First-principles data

| compound | symmetry | system | functional | result | measured |
|---|---|---|---|---|---|
| tetragonal AgRuNi2C | P4/mmm | at the lattice parameters of MgRuNi2C | r2SCAN meta-GGA | elastic-constant Debye temperature TD 453.9 K; DOS spin polarization near EF -17.11 % | - |
| tetragonal CuGaSnSe4 | I-4 | +1% (001) biaxial strain | HSE06 hybrid DFT | calculated band-gap energy 1.6 eV | unstrained CuGaSnSe4 (tetragonal): band gap = 1.42 eV |
| rhombohedral Cd2Zn3STe4 | R3m | - | PET-MAD-S 1.6 (machine-learned potential) | ΔEf -0.6 eV/atom | - |
| tetragonal CrPt6Pb | P4/mmm | - | revTPSS | calculated band-gap energy 0.0 eV | - |
| MgAl2GeO6 | P-3m1 | -2.4% biaxial strain in the (0001) plane | PET-OMAD-S+D3(BJ) (machine-learned potential) | strain energy per atom 16.50 meV/atom; half-trace of the in-plane stress tensor (compression negative) -10.96 GPa | - |
| InAlSb2 | P3m1 | - | HSE06@PBE | calculated Eg^dir 0.944 eV | - |
| monoclinic CI2OS | P2_1/c | - | rVV10 | ΔEf -0.4 eV/atom | - |
| tetragonal VRh8 | I4/mmm | - | r2SCAN meta-GGA | length of lattice vector a 8.050 angstrom; unit-cell edge length c 3.779 angstrom; density 11.86 g/cm³; average distance from each atom to its closest neighbor 2.633 angstrom; minimum first-shell distance around V 2.639 angstrom; longest V bond length in the first coordination shell 2.658 angstrom | - |
| monoclinic ordered YSn0.75Si1.25 | C2 | - | optPBE-vdW | mean atomic volume 24 Å³/atom | - |
| rhombohedral PbZn4Te5 | R-3m | - | BLYP | calculated band-gap energy 0.0 eV | - |
| trigonal MgS | P3m1 | - | DFT (PBEsol) | hole eff. mass (directional harmonic avg.) 0.840 m_e | - |
| IrRhNi4Al6 | I4mm | - | DFT-LDA | DOS near EF (about ±0.4 eV) 0.448 states/eV per atom | - |
| cubic MnRuRhGe | F-43m | -2% (001) biaxial strain | PBEsol+DMFT | largest long-lived d-shell local moment in the paramagnetic state 3.607 μ_B; max. d-shell μ_inst 3.763 μ_B | - |
| triclinic As2S3 | P-1 | uniaxially strained by +0.5% along [010] | MS-B86bl | calculated band-gap energy 2.3 eV | unstrained As2S3 (amorphous): optical gap = 2.32 eV (Tauc plot) |
| Y2Zn2In | P4/mbm | - | DFT (PBEsol) | ΔEf -0.5 eV/atom | - |
| tetragonal PbGeAs2 | I-42d | - | M06-2X | calculated band-gap energy 2.4 eV | - |